Calculated properties

DD-PBE0 on HSE06 geometries predicts that interstitial O next to interstitial O in HfO2 in Pca21 (charge +1, spin 1/2, about C1 symmetry, nucleus: Hf with 8 O at 1.99 to 2.28 Å, 2.97 Å from the atom with the most spin) (remark: this charge is never the stable one; the electron may be partly the host's own; the isotropic part lacks core polarization) has an isotropic hyperfine coupling constant of ¹⁷⁷Hf of 8.87 MHz and an axial part (A∥ − A_iso)/2 of the ¹⁷⁷Hf hyperfine tensor of 1.81 MHz.